Compound & Case & Method & Remark & Result \\
\hline
ring opening of adsorbed cyclo[CCCH2CH2CH(O)CH] to CCH2CH2CH(O)CHC* on Ru(0001) & - & harmonic transition-state theory on r2SCAN+rVV10//rev-vdW-DF2 & the same calculation in rev-vdW-DF2 missed its lab check on barriers & log10(k_f/s⁻¹) at 200 °C 9.3; log10(k_f/s⁻¹) at 300 °C 9.9; log10(k_f/s⁻¹) at 400 °C 10.4; log10 of the reverse rate constant in s⁻¹ at 300 °C 1.1 \\
reaction Mo(CH2CHCH2)Cp(CO)2* → Mo(CH2CHCH)Cp(CO)2* + H* on Mo(110) precovered with 1.7 CH2CHCH2 per nm² & surface cell area 1.75 nm² & harmonic transition-state theory on optB88-vdW//rev-vdW-DF2 & the same calculation in rev-vdW-DF2 missed its lab check on clean surfaces' barriers; an adsorbed state may be short-lived; may be too fast, as any rise to the separated fragments isn't counted & log10(k_f/s⁻¹) at 200 °C 9.4; log10(k_f/s⁻¹) at 300 °C 10.2; log10(k_f/s⁻¹) at 400 °C 10.7 \\
HCOOH* + Cl* -> HCOO* + HCl* on Ir (111) & - & harmonic transition-state theory on r2SCAN+rVV10//rev-vdW-DF2 & the same calculation in rev-vdW-DF2 missed its lab check on barriers & base-10 logarithm of the per-site forward rate constant in s⁻¹ at 200 °C and unit coverages 8.5; base-10 logarithm of the per-site forward rate constant in s⁻¹ at 300 °C and unit coverages 9.6; base-10 logarithm of the per-site forward rate constant in s⁻¹ at 400 °C and unit coverages 10.3 \\
loss of one H atom from adsorbed CH3NHCH2 to the Rh(111) surface, leaving CH3NHCH* and H* & - & harmonic transition-state theory on optB88-vdW//rev-vdW-DF2 & the same calculation in rev-vdW-DF2 missed its lab check on barriers & log10(k_f/s⁻¹) at 200 °C 8.2; log10(k_f/s⁻¹) at 300 °C 9.0; log10(k_f/s⁻¹) at 400 °C 9.6; log10 of the reverse rate constant in s⁻¹ at 300 °C, per site at unit coverages 7.7 \\